Nb2CN [No. 187], substitutional antimony on the niobium site (SbNb), 12.5% Sb doping | PBEsol | a-axis lattice constant 3.010 angstrom | c-axis lattice parameter 5.782 angstrom | average bond length at the dopant site (6 nearest neighbors) 2.434 angstrom | relative change in mean atomic volume 3.690 %
titanium monosilicide [No. 194] | PBEsol | a-axis lattice constant 3.427 angstrom | c-axis lattice parameter 6.475 angstrom | calculated density 3.829 g/cm³ | average nearest-neighbor distance ⟨dNN⟩ 2.557 angstrom | minimum nearest-neighbour distance 2.557 angstrom [measured: TiSi (Pnma): density = 4.21 g/cm³ (X-ray)]
Be3P2 [Ia-3], Cu substituting for Be, 1 in 24 | r2SCAN | a-axis lattice constant 10.20 angstrom | average bond length at the dopant site (4 nearest neighbors) 2.299 angstrom | relative change in mean atomic volume 0.245 %
Ba2ZrSnO6 [Fm-3m], Ti substituting for Sn, 1 in 4 | PBE | a-axis lattice constant 8.379 angstrom | average bond length at the dopant site (6 nearest neighbors) 2.028 angstrom | relative change in mean atomic volume -1.345 %
Cu3Al5 [Pmm2], Ga substituting for Al (site 3 of 4), 10% Ga | PBE | a-axis lattice constant 3.813 angstrom | lattice parameter b 5.545 angstrom | c-axis lattice parameter 5.474 angstrom | average bond length at the dopant site (12 nearest neighbors) 2.748 angstrom | relative change in mean atomic volume 0.220 %
NbMoS4 [No. 12] | PBE+D3(BJ) | a-axis lattice constant 24.38 angstrom | lattice parameter b 3.232 angstrom | c-axis lattice parameter 5.601 angstrom | calculated density 4.900 g/cm³ | average nearest-neighbor distance ⟨dNN⟩ 2.416 angstrom | conventional-cell β 103.1 deg
LaMg2Al3 [P6/mmm], Au substituting for Mg, 1 in 12 | PBEsol | a-axis lattice constant 5.682 angstrom | c-axis lattice parameter 4.558 angstrom | average bond length at the dopant site (6 nearest neighbors) 2.753 angstrom | relative change in mean atomic volume -1.195 %
Sr2ZrTiO6 [No. 87] | PBE | a-axis lattice constant 5.681 angstrom | c-axis lattice parameter 8.154 angstrom | calculated density 5.178 g/cm³ | average nearest-neighbor distance ⟨dNN⟩ 2.122 angstrom | mean bond length at the Sr site for 12-fold coordination 2.863 angstrom